Simulation summary

trigonal HfLaO6Sb (11-20) (P312, no. 149), thickness t = 10.8 Å
functional: TM
ionization potential: 6.76 eV

tetragonal As4Cd2GeSn (100) (I-4, no. 82), thickness t = 6.0 Å
functional: GGA-PBEsol
ionization potential: 4.71 eV

MoSeTe, Bi incorporated on the Te sublattice in a sheet, 1 out of 12
functional: r2SCAN+D3(BJ)
ionization potential: 5.05 eV

monoclinic Mo2S2SeTe (C2/m, no. 12), atomically thin sheet, number of layers: 2
functional: TASK
ionization potential: 5.63 eV

tetragonal AlIn4P3Sb2 (100) (I-4m2, no. 119), thickness t = 6.4 Å
functional: BEEF-vdW
ionization potential: 4.88 eV

orthorhombic As2BaCaZn (110) (Cmc21, no. 36), thickness t = 12.5 Å
functional: HSE
ionization potential: 3.13 eV

monoclinic Pb3S2Te (010) (C2/c, no. 15), thickness t = 19.5 Å
functional: GGA-PBEsol
ionization potential: 4.57 eV

orthorhombic indium tantalate (InTaO4) (Cmmm, no. 65), (100) facet, thickness t = 16.9 Å
functional: OFR2
ionization potential: 6.60 eV

B2Ba2CdO6, (100)-oriented film, approximately 8 Å thick, with Ca on the outermost Ba sites
functional: r²SCAN
ionization potential: 5.53 eV

orthorhombic yttrium(III) selenide (Y2Se3) (Fddd, no. 70), (001) facet, thickness t = 12.1 Å
functional: HISS
ionization potential: 6.11 eV

LiBaBi (P4/nmm), (100) surface, 7.5 Å film
functional: HSE
ionization potential: 3.29 eV

CaInClBr2 (Cmcm), (100) surface, 8.5 Å film
functional: r²SCAN
ionization potential: 5.76 eV

tetragonal Cd3Se4Sn (100) (I-42m, no. 121), thickness t = 6.2 Å
functional: GGA-PBEsol
ionization potential: 5.68 eV

BeTlSbCl6 (P3), sheet, 2 layers
functional: HSE
remark: doubtful
ionization potential: 5.06 eV

tetragonal cadmium selenide (CdSe) (P42/mnm, no. 136), (001) facet, thickness t = 8.6 Å
functional: N12
ionization potential: 5.53 eV
observed: CdSe (phase not stated): ionisation energy = 6.62 eV (photothreshold)

B-tantala (001) (C2/c, no. 15), thickness t = 13.4 Å
functional: r²SCAN
ionization potential: 8.77 eV

tetragonal ordered CdS0.5Se0.5 (110) (I41/amd, no. 141), thickness t = 7.8 Å
functional: optB86b-vdW
ionization potential: 5.27 eV

orthorhombic Ca2MgSe3 (100) (Immm, no. 71), thickness t = 6.1 Å
functional: HSE
ionization potential: 4.58 eV

monoclinic Fe2Nb2O7 (010) (C2/m, no. 12), thickness t = 12.1 Å
functional: HSE
remark: doubtful: this k-mesh is coarse for a metal
ionization potential: 5.93 eV

BiGaTeO6 (P312), (11-20) surface, 5.2 Å film
functional: HSE
ionization potential: 8.13 eV

rhombohedral Cl6Cu2Sn (R-3, no. 148), atomically thin sheet, 1 monolayer
functional: r2SCAN+D3(BJ)
ionization potential: 6.01 eV

Ge2ZrF8 (C2/m), sheet, 3 layers
functional: rVV10
ionization potential: 7.25 eV

RaSnF6 (R-3), (11-20) surface, 3.8 Å film
functional: GGA-PBEsol
ionization potential: 8.94 eV

Hf4SSe6Te (Cm), sheet, 1 layer
functional: r2SCAN+D3(BJ)
ionization potential: 5.44 eV

rhombohedral FGaS (R3m, no. 160), atomically thin sheet, 1 monolayer
functional: r²SCAN
remark: doubtful
ionization potential: 7.43 eV

monoclinic Mo2Se4Te2W (Cm, no. 8), atomically thin sheet, number of layers: 2
functional: r2SCAN+D3(BJ)
remark: doubtful
ionization potential: 5.58 eV

tetragonal K2NaO4Sb (100) (I-4, no. 82), thickness t = 6.1 Å
functional: HSE
ionization potential: 6.95 eV

ordered Rb0.2K0.8F, (110)-oriented film, slab thickness ca. 11 Å, Miller indices {321} referred to the underlying cubic lattice
functional: r²SCAN
ionization potential: 5.64 eV

tetragonal PtSe (101) (P42/m, no. 84), thickness t = 9.6 Å
functional: GGA-PBEsol
ionization potential: 5.33 eV

trigonal CsF6FeGa (11-20) (P312, no. 149), thickness t = 5.4 Å
functional: r2SCAN+rVV10
ionization potential: 3.65 eV

Mg5SSe4 (Immm), (010) surface, 10.8 Å film
functional: rVV10
ionization potential: 5.33 eV

tetragonal As4BeSn2Zn (100) (I-4, no. 82), thickness t = 5.7 Å
functional: HISS+SOC
ionization potential: 5.04 eV